Computed values

- Ta<sub>2</sub>HfS<sub>4</sub>Se<sub>2</sub> (space group #164): r²SCAN+rVV10 volume 21 Å³/atom
- Ruddlesden-Popper ZrBa<sub>2</sub>O<sub>4</sub>, under +6.75% shear between [110] and [001]: r2SCAN meta-GGA energy relative to the unstrained cell 11.09 meV/atom, shear stress 3.140 GPa
- Al<sub>2</sub>B<sub>2</sub>AsBi<sub>3</sub> (space group #5): SevenNet-0 (machine-learned potential) volume 24 Å³/atom
- SnCu<sub>2</sub> (space group #129): r2SCAN meta-GGA theoretical band gap 0.0 eV
- SnAgSb (space group #216), +2.25% axial strain along [001] at fixed cross-section: DFT (PBEsol) lowest optical phonon at the zone centre (negative if imaginary) 56.53 cm⁻¹
- Sr2Ga2Al2TeS7 (space group Cm), -1.2% uniaxial strain along [100]: DFT (PBEsol) static dielectric constant 10
- PbNi<sub>2</sub>Sc (space group #225): r2SCAN meta-GGA lowest optical phonon at the zone centre (negative if imaginary) 87.04 cm⁻¹
- Sc2AsPSe8 (space group P1), on the lattice of Au2AsPSe8: r²SCAN+D3(BJ) lowest optical phonon at the zone centre (negative if imaginary) 28.58 cm⁻¹